Task: estimate the transition-state theory on RPBE//r2SCAN+rVV10 result for the etch step (*Si)GeHF2 + HF(g) → *SiH + GeHF3(g) (HF breaking the last Ge-Si back bond) on H-terminated Si(111) (one H per surface Si atom) (1.15 nm² slab model) (remark: r2SCAN+rVV10 missed its lab check on barriers).
Answer: log10 of the reaction rate per free site in s⁻¹ from the gas phase at 1 Torr and 25 °C -27.5, log10 of the reaction rate per free site in s⁻¹ from the gas phase at 1 Torr and 250 °C -14.6, log10 of the reaction rate per free site in s⁻¹ from the gas phase at 1 Torr and 600 °C -7.7 and log10 k (k in s⁻¹, reaction from the adsorbed state, 25 °C) -19.9

Task: estimate the transition-state theory on r2SCAN+rVV10 result for the reaction O-HfCl3* + H2 → O-HfHCl2* + HCl (co-reactant's ligand exchange; following O-H* + HfCl4 → O-HfCl3* + HCl; the grafted Hf is bonded to one O and one OH of the surface) on alpha-cristobalite SiO2 (101) surface, single silanol coverage 4.9 /nm² (lateral cell area of 1.63 nm²) (remark: this method missed its lab check on barriers; the products lie above the transition state).
Answer: log10 of the reaction rate per free site in s⁻¹ from the gas at 1 Torr and 100 °C -18.2, log10 of the reaction rate per free site in s⁻¹ from the gas at 1 Torr and 200 °C -13.7, log10 of the reaction rate per free site in s⁻¹ from the gas at 1 Torr and 300 °C -10.7 and log10 of the reaction rate per free site in s⁻¹ from the gas at 1 Torr and 400 °C -8.6

Q: What does transition-state theory on r2SCAN+rVV10 give for the reaction Si2Cl6(g) + H* → SiCl3* + SiHCl3(g) (exchange with a surface group; the two bonds swap partners) at a surface Ge atom next to Si on (2×1) phase of H-capped Si(001) (lateral cell size 2.36 nm²) (remark: not checked against measurements; a lower path may exist)?
A: The log10 of the reaction rate per free site (s⁻¹) from the gas phase at 1 Torr and 400 °C is -13.3, the log10 of the reaction rate per free site (s⁻¹) from the gas phase at 1 Torr and 600 °C is -9.9, the log10 of the reaction rate per free site (s⁻¹) from the gas phase at 1 Torr and 800 °C is -7.8, the log10 of the reaction rate per free site (s⁻¹) from the gas phase at 1 Torr and 1000 °C is -6.3, the base-10 logarithm of the forward reaction rate constant (s⁻¹) from the adsorbed complex at 400 °C is -4.0 and the base-10 logarithm of the forward reaction rate constant (s⁻¹) from the adsorbed complex at 600 °C is 0.0.